Simulation summary

| formula | symmetry | system | theory | remark | result |
|---|---|---|---|---|---|
| tetragonal Ag2 Hg1 S4 Si1 | I-42m | (110) surface, top layer half a layer of Ag, then S | DFT-r2SCAN | - | computed gap at face 0.81 eV |
| BAs (boron monoarsenide) | - | Si hopping between interstitial positions, zinc-blende, doubly positive | DFT-r2SCAN | In r2SCAN a form with the displaced host atom further from the guest, or the host further rearranged, lies up to 0.8 eV below the lowest compact form; this method missed its lab check | migration barrier (in all three dimensions) 1.64 eV |
| CrSbSe3 | P21/m | - | DFT-HSE06 | - | computed layer band gap 0.74 eV |
| ZB indium monoarsenide | - | Zn at an interstitial site (Zn_i), in the growth that favours it most | r²SCAN+rVV10 with HSE06 band edges | - | formation energy with Fermi level at valence band top (charge +2) 0.39 eV; formation energy with Fermi level at valence band top (charge +1) 0.80 eV; formation energy with Fermi level at valence band top (charge 0) 1.22 eV |
| Sn3O4 | P21/c | - | r²SCAN+rVV10 | - | layer thickness between outermost nuclei 5.29 Å; layer spacing in the crystal 8.11 Å; shortest contact between layers 3.72 Å |
| tetragonal Mo1 Nb2 Rh1 | P4/mmm | (101) surface, top layer half a layer of Mo, then Nb | DFT-r2SCAN | - | work function 3.75 eV |
| trigonal Bi2 In4 S9 | P-3c1 | In self-interstitial (In_i), in the growth that favours it most | r²SCAN with HSE06 band edges | further charges may be stable | formation energy with Fermi level in mid gap 0.45 eV |
| LiCuCO3 | P21/c | interstitial H | r²SCAN with HSE06 band edges | - | transition level above valence band (+1/0) 0.89 eV; transition level below conduction band (+1/0) 2.67 eV; transition level above valence band (0/-1) 2.02 eV; transition level below conduction band (0/-1) 1.55 eV |
| wurtzite zinc monoxide | - | H–H defect pair (H_i–H_i) | DFT-r2SCAN | - | binding energy (positive if they attract) (H_i(+1) + H_i(+1) → H_i–H_i(+2)) -0.28 eV |
| rhombohedral Cu4 P10 Sn1 | R3m | H at an interstitial site (H_i), in the growth that favours it most | r²SCAN with HSE06 band edges | - | formation energy with Fermi level in mid gap 1.19 eV |
| trigonal As2 Ca1 Zn2 | P-3m1 | neutral As vacancy defect (Vac_As), As-rich | DFT-r2SCAN | - | defect formation energy 3.43 eV |
| rhombohedral Bi1 La6 O12 | R-3 | neutral La vacancy defect (Vac_La), La-rich | DFT-r2SCAN | - | unrelaxed formation energy 14.85 eV; change of net moment -1 μB |